Calculated properties

compound; symmetry; method; calculated energy gap [eV]
BiFeCl4; Pban; r2SCAN; 0.7